DFT results

| compound | space group | functional | bulk modulus [GPa] |
|---|---|---|---|
| Ga4HfSc | Immm, orthorhombic | r2SCAN | 107 |